DFT results

HSE06 with spin–orbit coupling predicts that electrons in double perovskite Sr<sub>2</sub>CdTeO<sub>6</sub> has a Seebeck coefficient at 600 K (doping 1e+18 per cm³) of -461 μV/K, a Seebeck coefficient at 600 K (doping 1e+19 per cm³) of -267 μV/K and a Seebeck coefficient at 600 K (doping 1e+20 per cm³) of -102 μV/K.

r2SCAN with spin–orbit coupling predicts that electrons in CaMg2P2 (P-3m1) has a Seebeck coefficient at 600 K (doping 1e+18 per cm³) of -638 μV/K, a Seebeck coefficient at 600 K (doping 1e+19 per cm³) of -440 μV/K, a Seebeck coefficient at 600 K (doping 1e+20 per cm³) of -246 μV/K and a Seebeck coefficient at 600 K (doping 1e+21 per cm³) of -82 μV/K.

r2SCAN with spin–orbit coupling predicts that electrons in ZnV2O6 (P-1) has a Seebeck coefficient at 600 K (doping 1e+18 per cm³) of -765 μV/K, a Seebeck coefficient at 600 K (doping 1e+19 per cm³) of -567 μV/K, a Seebeck coefficient at 600 K (doping 1e+20 per cm³) of -369 μV/K and a Seebeck coefficient at 600 K (doping 1e+21 per cm³) of -174 μV/K.

r2SCAN with spin–orbit coupling gives holes in cubic Cu<sub>3</sub>AsS<sub>4</sub> (#215) (remark: The undoped crystal's own electrons and holes change the coefficient by 10 μV/K or more up to 10²¹ per cm³ at 300 K, up to 10²¹ at 600 K and up to 10²¹ at 900 K, and the second set's often at heavier doping and lower temperature too. Those values hang on the overlap, and on giving electrons and holes the same relaxation time. r2SCAN can close a real gap. HSE06 gives these bands no gap) a Seebeck coefficient at 600 K (doping 1e+18 per cm³) of 38 μV/K, a Seebeck coefficient at 600 K (doping 1e+19 per cm³) of 38 μV/K, a Seebeck coefficient at 600 K (doping 1e+20 per cm³) of 38 μV/K and a Seebeck coefficient at 600 K (doping 1e+21 per cm³) of 40 μV/K.

r2SCAN with spin–orbit coupling gives electrons in monoclinic calcium nitride (#12) a Seebeck coefficient at 600 K (doping 1e+18 per cm³) of -440 μV/K, a Seebeck coefficient at 600 K (doping 1e+19 per cm³) of -247 μV/K, a Seebeck coefficient at 600 K (doping 1e+20 per cm³) of -97 μV/K and a Seebeck coefficient at 600 K (doping 1e+21 per cm³) of -69 μV/K.

HSE06 with spin–orbit coupling predicts that holes in orthorhombic Zn<sub>2</sub>InPN<sub>4</sub> (#31) has a Seebeck coefficient at 600 K (doping 1e+18 per cm³) of 679 μV/K, a Seebeck coefficient at 600 K (doping 1e+19 per cm³) of 481 μV/K, a Seebeck coefficient at 600 K (doping 1e+20 per cm³) of 285 μV/K and a Seebeck coefficient at 600 K (doping 1e+21 per cm³) of 105 μV/K.

HSE06 with spin–orbit coupling gives holes in NaAlF4 (Cmcm) a Seebeck coefficient at 600 K (doping 1e+18 per cm³) of 811 μV/K, a Seebeck coefficient at 600 K (doping 1e+19 per cm³) of 612 μV/K, a Seebeck coefficient at 600 K (doping 1e+20 per cm³) of 414 μV/K and a Seebeck coefficient at 600 K (doping 1e+21 per cm³) of 216 μV/K.

r2SCAN with spin–orbit coupling gives electrons in rhombohedral potassium lutetium sulfide (#166) a Seebeck coefficient at 600 K (doping 1e+18 per cm³) of -626 μV/K, a Seebeck coefficient at 600 K (doping 1e+19 per cm³) of -428 μV/K, a Seebeck coefficient at 600 K (doping 1e+20 per cm³) of -236 μV/K and a Seebeck coefficient at 600 K (doping 1e+21 per cm³) of -83 μV/K.

r2SCAN with spin–orbit coupling predicts that holes in monoclinic Ag<sub>2</sub>HgGeTe<sub>3</sub>Se (#8) (remark: The undoped crystal's own electrons and holes change the coefficient by 10 μV/K or more up to 10¹⁸ per cm³ at 300 K, up to 10¹⁹ at 600 K and up to 10²⁰ at 900 K, and the second set's often at heavier doping and lower temperature too. Those values, of which some even have their sign reversed, hang on the gap, and on giving electrons and holes the same relaxation time. r2SCAN usually makes a gap too narrow. HSE06 gives these bands a gap of 0.38 eV) has a Seebeck coefficient at 600 K (doping 1e+18 per cm³) of -76 μV/K, a Seebeck coefficient at 600 K (doping 1e+19 per cm³) of 77 μV/K, a Seebeck coefficient at 600 K (doping 1e+20 per cm³) of 168 μV/K and a Seebeck coefficient at 600 K (doping 1e+21 per cm³) of 86 μV/K.

r2SCAN with spin–orbit coupling gives holes in NdSb (Fm-3m) (remark: The undoped crystal's own electrons and holes change the coefficient by 10 μV/K or more up to 10²¹ per cm³ at 300 K, up to 10²¹ at 600 K and up to 10²¹ at 900 K, and the second set's often at heavier doping and lower temperature too. Those values, of which some even have their sign reversed, hang on the overlap, and on giving electrons and holes the same relaxation time. r2SCAN can close a real gap. In the DFT code and without spin-orbit coupling, HSE06 gives these bands no gap) a Seebeck coefficient at 600 K (doping 1e+18 per cm³) of -15 μV/K, a Seebeck coefficient at 600 K (doping 1e+19 per cm³) of -15 μV/K, a Seebeck coefficient at 600 K (doping 1e+20 per cm³) of -13 μV/K and a Seebeck coefficient at 600 K (doping 1e+21 per cm³) of 20 μV/K.

HSE06 with spin–orbit coupling predicts that electrons in tetragonal silver cadmium oxide Ag<sub>2</sub>CdO<sub>4</sub> (#141) has a Seebeck coefficient at 600 K (doping 1e+18 per cm³) of -708 μV/K, a Seebeck coefficient at 600 K (doping 1e+19 per cm³) of -510 μV/K, a Seebeck coefficient at 600 K (doping 1e+20 per cm³) of -311 μV/K and a Seebeck coefficient at 600 K (doping 1e+21 per cm³) of -116 μV/K.

HSE06 with spin–orbit coupling gives electrons in As2Se2S (R-3m) a Seebeck coefficient at 600 K (doping 1e+18 per cm³) of -446 μV/K, a Seebeck coefficient at 600 K (doping 1e+19 per cm³) of -267 μV/K, a Seebeck coefficient at 600 K (doping 1e+20 per cm³) of -146 μV/K and a Seebeck coefficient at 600 K (doping 1e+21 per cm³) of -76 μV/K.

r2SCAN with spin–orbit coupling gives holes in monoclinic barium arsenide BaAs<sub>2</sub> (#7) (remark: The undoped crystal's own electrons and holes change the coefficient by 10 μV/K or more up to 10¹⁹ per cm³ at 600 K and up to 10²⁰ at 900 K, and the second set's often at heavier doping and lower temperature too. Those values, of which some even have their sign reversed, hang on the gap, and on giving electrons and holes the same relaxation time. r2SCAN usually makes a gap too narrow. HSE06 gives these bands a gap of 0.82 eV) a Seebeck coefficient at 600 K (doping 1e+18 per cm³) of 43 μV/K, a Seebeck coefficient at 600 K (doping 1e+19 per cm³) of 498 μV/K, a Seebeck coefficient at 600 K (doping 1e+20 per cm³) of 335 μV/K and a Seebeck coefficient at 600 K (doping 1e+21 per cm³) of 142 μV/K.

HSE06 with spin–orbit coupling predicts that electrons in hexagonal LiN<sub>3</sub>·H<sub>2</sub>O (#193) has a Seebeck coefficient at 600 K (doping 1e+18 per cm³) of -643 μV/K, a Seebeck coefficient at 600 K (doping 1e+19 per cm³) of -446 μV/K, a Seebeck coefficient at 600 K (doping 1e+20 per cm³) of -253 μV/K and a Seebeck coefficient at 600 K (doping 1e+21 per cm³) of -86 μV/K.

HSE06 with spin–orbit coupling predicts that electrons in hexagonal potassium niobium sulfide KNbS<sub>2</sub> (#194) has a Seebeck coefficient at 600 K (doping 1e+18 per cm³) of -710 μV/K, a Seebeck coefficient at 600 K (doping 1e+19 per cm³) of -512 μV/K, a Seebeck coefficient at 600 K (doping 1e+20 per cm³) of -317 μV/K and a Seebeck coefficient at 600 K (doping 1e+21 per cm³) of -135 μV/K.

r2SCAN with spin–orbit coupling predicts that holes in tetragonal strontium tin oxide Sr<sub>3</sub>Sn<sub>2</sub>O<sub>7</sub> (#139) has a Seebeck coefficient at 600 K (doping 1e+18 per cm³) of 745 μV/K, a Seebeck coefficient at 600 K (doping 1e+19 per cm³) of 547 μV/K, a Seebeck coefficient at 600 K (doping 1e+20 per cm³) of 352 μV/K and a Seebeck coefficient at 600 K (doping 1e+21 per cm³) of 179 μV/K.

r2SCAN with spin–orbit coupling predicts that electrons in rhombohedral BaAl<sub>2</sub>Sb<sub>2</sub>O<sub>7</sub> (#155) has a Seebeck coefficient at 600 K (doping 1e+18 per cm³) of -668 μV/K, a Seebeck coefficient at 600 K (doping 1e+19 per cm³) of -470 μV/K, a Seebeck coefficient at 600 K (doping 1e+20 per cm³) of -272 μV/K and a Seebeck coefficient at 600 K (doping 1e+21 per cm³) of -85 μV/K.

r2SCAN with spin–orbit coupling gives holes in Na2TiF6 (P321) (remark: The holes are so heavy that they may hop rather than move in bands, which the calculation assumes) a Seebeck coefficient at 600 K (doping 1e+18 per cm³) of 897 μV/K, a Seebeck coefficient at 600 K (doping 1e+19 per cm³) of 699 μV/K, a Seebeck coefficient at 600 K (doping 1e+20 per cm³) of 500 μV/K and a Seebeck coefficient at 600 K (doping 1e+21 per cm³) of 302 μV/K.

r2SCAN with spin–orbit coupling gives holes in Sn3S4 (C2/m) (remark: The undoped crystal's own electrons and holes change the coefficient by 10 μV/K or more up to 10¹⁸ per cm³ at 600 K and up to 10¹⁹ at 900 K, and the second set's often at heavier doping and lower temperature too. Those values, of which some even have their sign reversed, hang on the gap, and on giving electrons and holes the same relaxation time. r2SCAN usually makes a gap too narrow. HSE06 gives these bands a gap of 0.73 eV) a Seebeck coefficient at 600 K (doping 1e+18 per cm³) of 391 μV/K, a Seebeck coefficient at 600 K (doping 1e+19 per cm³) of 334 μV/K, a Seebeck coefficient at 600 K (doping 1e+20 per cm³) of 175 μV/K and a Seebeck coefficient at 600 K (doping 1e+21 per cm³) of 90 μV/K.

r2SCAN with spin–orbit coupling gives electrons in β-Ag2Te (P21/c) (remark: The undoped crystal's own electrons and holes change the coefficient by 10 μV/K or more up to 10¹⁹ per cm³ at 300 K, up to 10¹⁹ at 600 K and up to 10²⁰ at 900 K, and the second set's often at heavier doping and lower temperature too. Those values, of which some even have their sign reversed, hang on the overlap, and on giving electrons and holes the same relaxation time. r2SCAN can close a real gap. HSE06 gives these bands a gap of 0.03 eV) a Seebeck coefficient at 600 K (doping 1e+18 per cm³) of 2 μV/K, a Seebeck coefficient at 600 K (doping 1e+19 per cm³) of -15 μV/K and a Seebeck coefficient at 600 K (doping 1e+20 per cm³) of -46 μV/K.

r2SCAN with spin–orbit coupling predicts that electrons in melilite-type Na<sub>2</sub>ZnV<sub>2</sub>O<sub>7</sub> (remark: The electrons are so heavy that they may hop rather than move in bands, which the calculation assumes) has a Seebeck coefficient at 600 K (doping 1e+18 per cm³) of -830 μV/K, a Seebeck coefficient at 600 K (doping 1e+19 per cm³) of -631 μV/K, a Seebeck coefficient at 600 K (doping 1e+20 per cm³) of -433 μV/K and a Seebeck coefficient at 600 K (doping 1e+21 per cm³) of -230 μV/K.

HSE06 with spin–orbit coupling gives electrons in Ba2LaBiO6 (C2/m) a Seebeck coefficient at 600 K (doping 1e+18 per cm³) of -510 μV/K, a Seebeck coefficient at 600 K (doping 1e+19 per cm³) of -317 μV/K, a Seebeck coefficient at 600 K (doping 1e+20 per cm³) of -161 μV/K and a Seebeck coefficient at 600 K (doping 1e+21 per cm³) of -66 μV/K.

HSE06 with spin–orbit coupling gives electrons in Na2ZnGeO4 (Pc) a Seebeck coefficient at 600 K (doping 1e+18 per cm³) of -462 μV/K, a Seebeck coefficient at 600 K (doping 1e+19 per cm³) of -268 μV/K and a Seebeck coefficient at 600 K (doping 1e+20 per cm³) of -102 μV/K.

r2SCAN with spin–orbit coupling gives holes in tetragonal copper niobium oxide Cu<sub>3</sub>NbO<sub>4</sub> (#121) (remark: The undoped crystal's own electrons and holes change the coefficient by 10 μV/K or more up to 10²¹ per cm³ at 300 K, up to 10²¹ at 600 K and up to 10²¹ at 900 K, and the second set's often at heavier doping and lower temperature too. Those values, of which some even have their sign reversed, hang on the overlap, and on giving electrons and holes the same relaxation time. r2SCAN can close a real gap. HSE06 gives these bands a gap of 1.35 eV) a Seebeck coefficient at 600 K (doping 1e+18 per cm³) of -71 μV/K, a Seebeck coefficient at 600 K (doping 1e+19 per cm³) of -70 μV/K, a Seebeck coefficient at 600 K (doping 1e+20 per cm³) of -58 μV/K and a Seebeck coefficient at 600 K (doping 1e+21 per cm³) of 68 μV/K.